B1 CsF, (100) slab
functional: r2SCAN+rVV10
ionization energy: 5.70 eV

Y₃Ni in Pnma, #62, (031) slab
functional: DFT-r2SCAN
work function φ: 3.38 eV

Mn₂Pt₅Ga in Pbam, #55, (010) slab
functional: DFT-r2SCAN
E_surf: 1.89 J/m^2

FeNbO4 in I41md
functional: r2SCAN+U with spin-orbit coupling
θ_cant: 0.00 degrees
net canted moment per magnetic ion: 0.000 Bohr magnetons

Cu₃Al in Pmmn, #59
functional: revTPSS
atomic volume: 11.9 A^3/atom

Mn2ZnGa in I4/mmm
functional: DFT-r2SCAN
E_f: -0.17 eV per atom

V₂S₃ in P2₁/m, #11
functional: DFT-r2SCAN
G-modulus: 49 GPa
Young's modulus (Y): 121 GPa

K₂NiO₂ in I4/mmm, #139
functional: r2SCAN+U
G-modulus: 16 GPa
Young's modulus (Y): 42 GPa

Ti₆GaC₄ in Cmcm, #63
functional: DFT-r2SCAN
E_f: -0.90 eV per atom

NdErFe₁₇ in R3m, #160
functional: DFT-r2SCAN
atomic volume: 13.8 A^3/atom

ordered Ba₀.₂Sr₀.₈O in C2/m, #12
functional: r2SCAN+U
net magnetization: 0.00 μB per atom

Mn₄Co₈Ga₃Ge in R-3m, #166
functional: DFT-r2SCAN
bulk modulus K: 198 GPa

RuNbO4 in C2/m, (201) surface
functional: DFT-r2SCAN
E_surf: 0.94 J/m^2

MgAlH₅ in C222₁, #20, (021) slab
functional: DFT-r2SCAN
E_surf: 0.62 J/m^2

Zn₂Co₃O₈ in P6₃mc, #186
functional: DFT-r2SCAN
crystallographic density D_x: 5.70 g/cm^3
formation energy ΔE_cp relative to the most competing phases: 47 meV atom⁻¹
energy of cohesion: 4.36 eV per atom

Na₃FeO₃ in P2₁/c, #14
functional: DFT-r2SCAN
calculated E_gap: 2.37 eV

orthorhombic HoNiO₃
functional: DFT-r2SCAN
E_f: -2.57 eV per atom

ZrSnO₃ in R-3, #148
functional: AMSET (on r2SCAN's bands)
electron mobility (μ_e) of the cell's absorber: 20.5 cm² V⁻¹ s⁻¹
hole mobility in the cell: 78.0 cm² V⁻¹ s⁻¹

Zn₂Sn₂As₃N in C2, #5, (110) slab
functional: DFT-r2SCAN
E_surf: 0.71 J/m^2

Ca₃Ta₅O₁₅ in P4/mbm, #127
functional: PBEsol+DMFT at 600 K, paramagnetic
mass renormalisation factor within DMFT: 1.08
Sommerfeld constant per formula unit calculated within DMFT: 8.6 mJ/(mol K²)
instantaneous local moment from dynamical mean-field theory: 1.339 Bohr magnetons
local magnetic moment at long times in dynamical mean-field theory: 0.08 Bohr magnetons
calculated paramagnetic-phase band gap from dynamical mean-field theory: 0.0 eV

AgCu2SbTe4 in I-42m, (112) surface
functional: r2SCAN+rVV10
E_surf: 0.40 J/m^2

Ba2CuIrO6 in I4/m
functional: DFT-r2SCAN
highest magnetic moment on any atom: 1.09 Bohr magnetons
magnetization: 0.00 T
FM stabilisation energy against the most favourable competing order: -17 meV per magnetic atom

Ta₈CN₇ in Fm-3m, #225
functional: DFT-r2SCAN
atomic volume: 10.7 A^3/atom

CaBe₂As₂ in P-3m1, #164, (10-11) slab
functional: DFT-r2SCAN
ionization energy: 3.87 eV